Calculated properties

| formula | functional | remark | result |
|---|---|---|---|
| the reaction Ti(N(CH3)2)2Cl2* + Al(CH3)2* → Ti(N(CH3)2)2Cl* + Al(CH3)2Cl* on Al-terminated Al3Ti(110) | rev-vdW-DF2 | further bonds break past the saddle | Ti-Cl distance in the transition state (breaking bond) 3.63 Å; Cl-Al distance in the transition state (forming bond) 2.46 Å; magnitude of the transition state's imaginary frequency (rigid slab) 65 cm-1; net Bader charge on the adsorbate in the transition state -1.72 e; zero-point correction to the forward barrier -0.02 eV |
| the reaction TiCl4* → TiCl3* + Cl* on Si-terminated C54-TiSi2(111) | rev-vdW-DF2 | - | Ti-Cl distance in the transition state (breaking bond) 3.05 Å; magnitude of the transition state's imaginary frequency (rigid slab) 38 cm-1; net Bader charge on the adsorbate in the transition state -0.74 e; zero-point correction to the forward barrier -0.01 eV |
| Ti(HCl)(NH2)* → Ti(NH2)* + HCl* on N/Ti-terminated TiN(100) | rev-vdW-DF2 | freeing the products takes more than this barrier; a reactant or product has no intact minimum | Ti-Cl distance in the transition state (breaking bond) 3.60 Å; magnitude of the transition state's imaginary frequency (rigid slab) 43 cm-1; net Bader charge on the adsorbate in the transition state 0.22 e; zero-point correction to the forward barrier 0.08 eV |
| reaction of Ti(N(CH3)2)2Cl2* with Al(CH3)2* to give Ti(N(CH3)2)2Cl* and Al(CH3)2Cl* on Al-terminated γ-TiAl(110) | rev-vdW-DF2 | - | Ti-Cl distance in the transition state (breaking bond) 3.04 Å; Cl-Al distance in the transition state (forming bond) 2.57 Å; magnitude of the transition state's imaginary frequency (rigid slab) 66 cm-1; net Bader charge on the adsorbate in the transition state -2.21 e; zero-point correction to the forward barrier 0.00 eV |